Compound; Case; Method; Shortest B-Mo distance [Å]; Bader charge of the B solute [e]; Expansion normal to the boundary, relative to the clean one [Å]
B impurity at the bcc Mo Σ9 (114)[1-10] symmetric tilt GB; solute in interstitial positions, 1.19 per nm² of boundary area; r²SCAN; 2.25; -1.12; 0.06